Computed values

r2SCAN+rVV10 gives C$_{5}$H$_{4}$N$_{2}$O$_{5}$Pb in P2$_{1}$/c, no. 14 a nearest neighbours (O–H) of 0.98 Å, a nearest neighbours (N–H) of 1.04 Å, a nearest neighbours (C–H) of 1.08 Å, a nearest neighbours (C–O) of 1.26 Å, a nearest neighbours (C–N) of 1.32 Å and a nearest neighbours (Pb–O) of 2.48 Å.

r2SCAN+U gives CuTm2B4O10 in P2_1/c, No. 14 a mean Bader basin volume (Tm) of 11.8 Å³, a mean Bader basin volume (Cu) of 8.8 Å³, a mean Bader basin volume (B) of 1.2 Å³ and a mean Bader basin volume (O) of 11.3 Å³.

r2SCAN shifted to the HSE06 gap predicts that TlCdIrH$_{6}$ in P312, no. 149 has a calculated onset above band gap of 1.42 eV, an onset of direct absorption at 10 per μm of 4.22 eV, a direct absorption at 589 nm of 0.00 per μm and an efficiency of an ideal solar cell 0.5 μm thick by direct absorption of 1.0 %.

r2SCAN gives Cu$_{3}$AsS$_{3}$ in C2/c, no. 15 a calculated least direct gap of 1.35 eV. Experimentally, Cu3AsS3 (I-43m) has a band gap of 1.0 eV (approximate).

r2SCAN gives AlZn$_{6}$Ag in P4/mmm, no. 123 a formation energy of 0.0 eV/atom.

r2SCAN predicts that Ga in P$\bar{1}$, no. 2 has a states at the Fermi level of 0.34 per eV per atom.

r2SCAN+rVV10 gives Rb$_{4}$OBrCl in Cmcm, no. 63 a quadrupole coupling size (Br) of 22.4 MHz, a highest NQR line (Br) of 11.3 MHz, a field gradient Vzz (Cl) of -1.15 ×10²¹ V/m², a field gradient's asymmetry (Cl) of 0.19, a quadrupole coupling size (Cl) of 2.26 MHz and a highest NQR line (Cl) of 1.14 MHz.

r2SCAN gives GaRhNiLaP in P4/nmm, no. 129 a nearest neighbours (Ni–P) of 2.22 Å, a nearest neighbours (Rh–P) of 2.46 Å, a nearest neighbours (Ni–Ga) of 2.49 Å and a nearest neighbours (La–Ni) of 3.08 Å.

r2SCAN+rVV10 predicts that Y3Sb2Se in Immm has a formation energy of -1.6 eV/atom.

r2SCAN predicts that Y4GaAlO in Cmcm has an absorption of a small sphere in water (400 to 700 nm) of 23 μm²/μm³ and an absorption of a small sphere in water (700 to 1350 nm) of 5.8 μm²/μm³.

r2SCAN predicts that Zn$_{4}$HfSc$_{3}$ in P4/mmm, no. 123 has an absorption of a small sphere in water (400 to 700 nm) of 16 μm²/μm³ and an absorption of a small sphere in water (700 to 1350 nm) of 5.1 μm²/μm³.

r2SCAN predicts that Nb$_{2}$HfGe$_{2}$ in P4/mbm, no. 127 has an electrons per atom (filled shells, Hf 5d) of 3.0, a band centre from the Fermi level (filled shells, Hf 5d) of -2.44 eV, an electrons per atom (filled shells, Nb 4d) of 4.4, a band centre from the Fermi level (filled shells, Nb 4d) of -2.61 eV, an electrons per atom (filled shells, Ge 4s) of 1.2 and a band centre from the Fermi level (filled shells, Ge 4s) of -9.99 eV.

r2SCAN+SOC predicts that ordered CsHg$_{0.5}$Zn$_{0.5}$F$_{3}$ in Fm$\bar{3}$m, no. 225 has a valence spin splitting of 0.00 meV, a valence spin splitting coefficient α of 0.00 eV Å, a conduction spin splitting of 0.00 meV and a conduction spin splitting coefficient α of 0.00 eV Å.

r2SCAN gives Zn$_{2}$AuAg$_{2}$Cu$_{2}$ in C2/m, no. 12 a formation energy of 0.0 eV/atom.

r2SCAN predicts that fcc Th has a wavelength (dip in reflectance) of 600 nm and a reflectance (dip in reflectance) of 72 %.

r2SCAN gives YSc5 in R32 a formation energy of 0.0 eV/atom.